DFT (PBEsol) run on Hf2Zr2Zn2In5 in Pm finished: N(E) within ~0.4 eV of E_F = 0.455 states/eV per atom, Voigt–Reuss–Hill shear modulus = 58.88 GPa, E_Hill = 148.2 GPa, mixing enthalpy with respect to P2/m Zr4Zn2In5 and P2/m Hf4Zn2In5 = -0.103 meV/atom, Poisson's ratio (Hill) = 0.258, polycrystalline longitudinal sound velocity = 4.395 km s⁻¹
TM run on HfTaSSe3 in Pm, isolated sheet, 2 layers (remark: doubtful) finished: vacuum work function = 4.98 eV
DFT (r2SCAN) run on SrMg2In9 in P4/mmm, neutral Sr antisite on the Mg site (SrMg), 24-atom cell finished: N(E) within ~0.4 eV of E_F = 0.414 states/eV per atom
PBEsol0 run on Ba2SrBr6 in P31m finished: calculated widest band gap in the vicinity of the Fermi level = 5.433 eV, calculated energy gap between occupied and unoccupied states = 5.433 eV
DFT (r2SCAN) run on MgZnMo2N4 in P-3m1, substitutional C impurity at the N site (CN) (next to 3 Mg and 3 Mo), 1 in 16 finished: energy of substitution = 2.59 eV
PET-OMat-S (machine-learned potential) run on Cd2SnGeAs4(100) surface in I-42m, 14.7 Å film finished: surface energy γ = 0.52 J/m^2
MACE-MPA-0 (machine-learned potential) run on ZrTiN(100) surface in Pmn21, 7.9 Å film finished: surface energy γ = 2.11 J/m^2
vdW-DF-C09 run on TaRh6Pt5 in Cmmm, substitutional Au impurity at the Pt site (AuPt) (site 2 of 3), 1 in 15 (remark: doubtful: it includes the strain energy of another functional's geometry) finished: energy of substitution = 0.95 eV
vdW-DF-C09 run on La4Pd2Sn5 in C2/m, substitutional Ca impurity at the La site (CaLa) (15-fold site), 1 in 12 finished: N(E) within ~0.4 eV of E_F = 0.541 states/eV per atom
hybrid DFT (HSE06) run on GaAl2PSb2(010) surface in Cm, 10.5 Å film finished: calculated min. direct gap = 1.521 eV
HISS run on LaZnPS in R-3m, (11-20) surface, 10.8 Å film (remark: doubtful: it includes the strain energy of another functional's geometry) finished: surface energy γ = 0.54 J/m^2
PET-MAD-S 1.6 (machine-learned potential) run on CaAl2Te4 in I422 finished: single-crystal elastic constant C44 = 19.43 GPa, Poisson's ratio (Hill) = 0.305